Calculated properties

[r²SCAN] CdI2-type VBr2: formation energy = -1.30 eV per atom; vs measured: formation enthalpy -87.3 kcal/mol (298 K)
[GGA-PBEsol] Co3Be2Si in P-3m1, trigonal: formation energy = -0.59 eV per atom
[r2SCAN+rVV10] Ba4CdZnP4 in P2_1, monoclinic: formation energy = -1.08 eV per atom
[r2SCAN+D4] (C2N2SCl2)2(Cl2) in P-1: formation energy = 0.03 eV per atom
[GGA-PBEsol] V3Fe2Si3N in P6_3/mcm, hexagonal: formation energy = -0.78 eV per atom
[GGA-PBEsol] NaTl2Bi in P4/mmm, tetragonal: formation energy = -0.14 eV per atom
[GGA-PBE] ZnHf(BO3)2 in P-31c, trigonal: formation energy = -2.49 eV per atom
[r2SCANh] SnMoSiO7 in P1: formation energy = -2.20 eV per atom
[r²SCAN] Nd3Pd3Bi4 in R3, rhombohedral: formation energy = -0.91 eV per atom
[r²SCAN] Gd6N3Cl4F5 in P-4m2, tetragonal: formation energy = -2.97 eV per atom
[r²SCAN] FeCo2Ni in Fm-3m, cubic: formation energy = -0.02 eV per atom
[r²SCAN] TiRhGe in F-43m, cubic: formation energy = -0.70 eV per atom